Simulation summary

Task: estimate the DFT-r2SCAN result for W<sub>2</sub>InLiO<sub>8</sub> in C2/c.
Answer: elastic constant C<sub>46</sub> -14.1 GPa

Task: estimate the DFT-r2SCAN result for CuTiP in Pnma.
Answer: elastic constant C<sub>11</sub> 287 GPa, elastic constant C<sub>12</sub> 116 GPa, elastic constant C<sub>13</sub> 104 GPa, elastic constant C<sub>22</sub> 280 GPa, elastic constant C<sub>23</sub> 120 GPa and elastic constant C<sub>33</sub> 258 GPa

Task: estimate the DFT-r2SCAN result for Sn<sub>5</sub>Co<sub>6</sub>B<sub>2</sub> in P-62m.
Answer: elastic constant C<sub>11</sub> 278 GPa, elastic constant C<sub>12</sub> 94.0 GPa, elastic constant C<sub>13</sub> 91.9 GPa, elastic constant C<sub>33</sub> 320 GPa and elastic constant C<sub>44</sub> 81.8 GPa

Task: estimate the DFT-r2SCAN result for Ba2Mg12Si7 in P-6.
Answer: elastic constant C<sub>11</sub> 113 GPa, elastic constant C<sub>12</sub> 30.1 GPa, elastic constant C<sub>13</sub> 20.4 GPa, elastic constant C<sub>33</sub> 121 GPa and elastic constant C<sub>44</sub> 35.2 GPa

Q: What does DFT-r2SCAN give for Y8As3S4 in C2/m?
A: The elastic constant C<sub>44</sub> is 41.2 GPa, the elastic constant C<sub>55</sub> is 39.8 GPa, the elastic constant C<sub>66</sub> is 38.0 GPa, the elastic constant C<sub>15</sub> is -0.1 GPa, the elastic constant C<sub>25</sub> is 0.8 GPa and the elastic constant C<sub>35</sub> is 0.2 GPa.

Q: What does DFT-r2SCAN give for Au<sub>4</sub>Mg<sub>3</sub>Ca in P4/mmm?
A: The elastic constant C<sub>11</sub> is 126 GPa, the elastic constant C<sub>12</sub> is 39.9 GPa, the elastic constant C<sub>13</sub> is 64.7 GPa, the elastic constant C<sub>33</sub> is 110 GPa, the elastic constant C<sub>44</sub> is 33.3 GPa and the elastic constant C<sub>66</sub> is 17.2 GPa.

Q: What does DFT-r2SCAN give for Mn<sub>9</sub>NbTa<sub>2</sub> in P1?
A: The elastic constant C<sub>45</sub> is 2.5 GPa, the elastic constant C<sub>46</sub> is 0.9 GPa and the elastic constant C<sub>56</sub> is 1.5 GPa.

Task: estimate the r²SCAN+rVV10 result for ScPSe<sub>2</sub>S<sub>2</sub> in P-1.
Answer: elastic constant C<sub>11</sub> 92.1 GPa, elastic constant C<sub>12</sub> 13.0 GPa, elastic constant C<sub>13</sub> 15.2 GPa, elastic constant C<sub>22</sub> 75.9 GPa, elastic constant C<sub>23</sub> 10.1 GPa and elastic constant C<sub>33</sub> 28.7 GPa

Q: What does DFT-r2SCAN give for Ga<sub>6</sub>La<sub>4</sub>O<sub>15</sub> in Ima2?
A: The elastic constant C<sub>11</sub> is 207 GPa, the elastic constant C<sub>12</sub> is 80.0 GPa, the elastic constant C<sub>13</sub> is 91.4 GPa, the elastic constant C<sub>22</sub> is 205 GPa, the elastic constant C<sub>23</sub> is 99.6 GPa and the elastic constant C<sub>33</sub> is 220 GPa.

Q: What does DFT-r2SCAN give for Zr<sub>2</sub>Sc<sub>3</sub>YN<sub>6</sub> in C2/m?
A: The elastic constant C<sub>44</sub> is 167 GPa, the elastic constant C<sub>55</sub> is 161 GPa, the elastic constant C<sub>66</sub> is 163 GPa, the elastic constant C<sub>15</sub> is 0.1 GPa, the elastic constant C<sub>25</sub> is -2.0 GPa and the elastic constant C<sub>35</sub> is 2.1 GPa.

Q: What does DFT-r2SCAN give for NbScMg<sub>2</sub>O<sub>6</sub> in R3?
A: The elastic constant C<sub>15</sub> is -7.6 GPa.

Q: What does DFT-r2SCAN give for CdCu<sub>2</sub>SiTe<sub>2</sub>S<sub>2</sub> in C2?
A: The elastic constant C<sub>44</sub> is 36.5 GPa, the elastic constant C<sub>55</sub> is 24.6 GPa, the elastic constant C<sub>66</sub> is 37.8 GPa, the elastic constant C<sub>15</sub> is -12.3 GPa, the elastic constant C<sub>25</sub> is 1.8 GPa and the elastic constant C<sub>35</sub> is 7.9 GPa.

Q: What does DFT-r2SCAN give for Sr4Ga3Ge in Pmm2?
A: The elastic constant C<sub>44</sub> is 22.9 GPa, the elastic constant C<sub>55</sub> is 23.9 GPa and the elastic constant C<sub>66</sub> is 31.8 GPa.

Task: estimate the DFT-r2SCAN result for Al<sub>7</sub>Au<sub>3</sub>Pr in R-3c.
Answer: elastic constant C<sub>11</sub> 184 GPa, elastic constant C<sub>12</sub> 72.8 GPa, elastic constant C<sub>13</sub> 58.0 GPa, elastic constant C<sub>33</sub> 247 GPa, elastic constant C<sub>44</sub> 83.2 GPa and elastic constant C<sub>14</sub> -1.7 GPa

Q: What does DFT-r2SCAN give for Ga<sub>4</sub>Ca<sub>3</sub>Sr<sub>2</sub> in P2<sub>1</sub>/c?
A: The elastic constant C<sub>44</sub> is 27.3 GPa, the elastic constant C<sub>55</sub> is 23.9 GPa, the elastic constant C<sub>66</sub> is 23.5 GPa, the elastic constant C<sub>15</sub> is -6.9 GPa, the elastic constant C<sub>25</sub> is -1.9 GPa and the elastic constant C<sub>35</sub> is -2.5 GPa.

Task: estimate the r²SCAN+rVV10 result for Bi<sub>2</sub>AlIn in I-42d.
Answer: elastic constant C<sub>11</sub> 60.2 GPa, elastic constant C<sub>12</sub> 32.6 GPa, elastic constant C<sub>13</sub> 32.8 GPa, elastic constant C<sub>33</sub> 60.2 GPa, elastic constant C<sub>44</sub> 27.7 GPa and elastic constant C<sub>66</sub> 27.6 GPa

Q: What does r²SCAN+rVV10 give for C<sub>16</sub>H<sub>16</sub>O<sub>3</sub> in P-1?
A: The elastic constant C<sub>24</sub> is -4.8 GPa, the elastic constant C<sub>25</sub> is 0.1 GPa, the elastic constant C<sub>26</sub> is -1.2 GPa, the elastic constant C<sub>34</sub> is 3.8 GPa, the elastic constant C<sub>35</sub> is 3.1 GPa and the elastic constant C<sub>36</sub> is 0.3 GPa.

Task: estimate the r²SCAN+rVV10 result for InAlSe2 in C2/c.
Answer: elastic constant C<sub>44</sub> 11.2 GPa, elastic constant C<sub>55</sub> 21.1 GPa, elastic constant C<sub>66</sub> 13.4 GPa, elastic constant C<sub>15</sub> -9.2 GPa, elastic constant C<sub>25</sub> -6.0 GPa and elastic constant C<sub>35</sub> -12.5 GPa

Q: What does DFT-r2SCAN give for Al<sub>3</sub>CuCa<sub>4</sub> in Pmm2?
A: The elastic constant C<sub>44</sub> is 24.5 GPa, the elastic constant C<sub>55</sub> is 24.1 GPa and the elastic constant C<sub>66</sub> is 34.4 GPa.

Q: What does DFT-r2SCAN give for Al<sub>3</sub>CuMn<sub>2</sub> in P4/mmm?
A: The elastic constant C<sub>11</sub> is 202 GPa, the elastic constant C<sub>12</sub> is 54.0 GPa, the elastic constant C<sub>13</sub> is 89.9 GPa, the elastic constant C<sub>33</sub> is 131 GPa, the elastic constant C<sub>44</sub> is 116 GPa and the elastic constant C<sub>66</sub> is 92.9 GPa.

Task: estimate the r²SCAN+rVV10 result for CaLa2CBi in P4/mmm.
Answer: elastic constant C<sub>11</sub> 134 GPa, elastic constant C<sub>12</sub> 24.8 GPa, elastic constant C<sub>13</sub> 32.5 GPa, elastic constant C<sub>33</sub> 115 GPa, elastic constant C<sub>44</sub> 42.3 GPa and elastic constant C<sub>66</sub> 31.8 GPa

Q: What does DFT-r2SCAN give for Au<sub>2</sub>AgBa<sub>2</sub> in C2/m?
A: The elastic constant C<sub>11</sub> is 55.4 GPa, the elastic constant C<sub>12</sub> is 29.3 GPa, the elastic constant C<sub>13</sub> is 23.2 GPa, the elastic constant C<sub>22</sub> is 61.1 GPa, the elastic constant C<sub>23</sub> is 28.2 GPa and the elastic constant C<sub>33</sub> is 48.1 GPa.

Task: estimate the DFT-r2SCAN result for La<sub>3</sub>AsO<sub>3</sub> in R-3.
Answer: elastic constant C<sub>11</sub> 129 GPa, elastic constant C<sub>12</sub> 64.8 GPa, elastic constant C<sub>13</sub> 54.7 GPa, elastic constant C<sub>33</sub> 137 GPa, elastic constant C<sub>44</sub> 47.5 GPa and elastic constant C<sub>14</sub> 0.7 GPa

Task: estimate the DFT-r2SCAN result for ScHfCoRu in F-43m.
Answer: elastic constant C<sub>11</sub> 274 GPa, elastic constant C<sub>12</sub> 97.1 GPa and elastic constant C<sub>44</sub> 73.3 GPa

Task: estimate the DFT-r2SCAN result for AlIn<sub>3</sub>Sr<sub>2</sub> in Cm.
Answer: elastic constant C<sub>46</sub> 2.1 GPa

Q: What does r²SCAN+rVV10 give for beta-GeS<sub>2</sub> in P2<sub>1</sub>/c?
A: The elastic constant C<sub>44</sub> is 4.8 GPa, the elastic constant C<sub>55</sub> is 5.0 GPa, the elastic constant C<sub>66</sub> is 19.6 GPa, the elastic constant C<sub>15</sub> is -0.2 GPa, the elastic constant C<sub>25</sub> is 1.3 GPa and the elastic constant C<sub>35</sub> is -0.1 GPa.

Q: What does DFT-r2SCAN give for Ru<sub>4</sub>MnNb<sub>3</sub> in Pmmm?
A: The elastic constant C<sub>44</sub> is 98.9 GPa, the elastic constant C<sub>55</sub> is 101 GPa and the elastic constant C<sub>66</sub> is 97.5 GPa.

Q: What does r²SCAN+U give for Mg2VO3 in P-3m1?
A: The elastic constant C<sub>11</sub> is 323 GPa, the elastic constant C<sub>12</sub> is 85.9 GPa, the elastic constant C<sub>13</sub> is 95.1 GPa, the elastic constant C<sub>33</sub> is 354 GPa, the elastic constant C<sub>44</sub> is 135 GPa and the elastic constant C<sub>14</sub> is 2.5 GPa.

Q: What does r²SCAN+U give for Cr<sub>2</sub>TeO<sub>6</sub> in P4<sub>2</sub>/mnm?
A: The elastic constant C<sub>11</sub> is 289 GPa, the elastic constant C<sub>12</sub> is 197 GPa, the elastic constant C<sub>13</sub> is 145 GPa, the elastic constant C<sub>33</sub> is 463 GPa, the elastic constant C<sub>44</sub> is 126 GPa and the elastic constant C<sub>66</sub> is 227 GPa.

Q: What does r²SCAN+U give for V<sub>2</sub>Si<sub>2</sub>O<sub>7</sub> in P-1?
A: The elastic constant C<sub>45</sub> is -15.2 GPa, the elastic constant C<sub>46</sub> is -5.5 GPa and the elastic constant C<sub>56</sub> is -7.3 GPa.

Task: estimate the r²SCAN+U result for olivine FeMnSiO<sub>4</sub>.
Answer: elastic constant C<sub>11</sub> 166 GPa, elastic constant C<sub>12</sub> 94.1 GPa, elastic constant C<sub>13</sub> 97.9 GPa, elastic constant C<sub>22</sub> 241 GPa, elastic constant C<sub>23</sub> 99.2 GPa and elastic constant C<sub>33</sub> 257 GPa

Task: estimate the r²SCAN+U result for Co3O2F4 in P-1.
Answer: elastic constant C<sub>45</sub> -6.3 GPa, elastic constant C<sub>46</sub> -7.6 GPa and elastic constant C<sub>56</sub> 23.6 GPa